1. SrTiO3 in the amorphous state, reaction Sr-O + H2O → Sr-OH + H-O of one molecule with one Sr-O bond, at one 2.41 Å bond picked for a low product, with the attacked Sr bonded to 7 O, and the leaving O to 1 Ti and 3 Sr at angles of 98°, 112° and 116° to the bond, in the product: r2SCAN+rVV10 (remark: a learned potential made the glass; other bonds change too; the attacked bond doesn't fully break) net Bader charge of the strontium atom under attack 1.65 e, leaving O Bader charge -1.35 e, Bader charge of the oxygen from the molecule -1.41 e, atoms-in-molecules (AIM) net charge of the transferred hydrogen 0.58 e